First-principles data

## m-zirconia, Pt$_{Zr}$ center, charge -1, spin 1/2, about C1 symmetry, nucleus: Zr with 7 O at 1.99 to 2.32 Å, 3.97 Å from the atom with the most spin
r2SCAN on HSE06 geometries results
remark: not checked against measurements; this charge is never the stable one
quadrupole interaction constant eQV_zz/h for zirconium-91: -31.2 MHz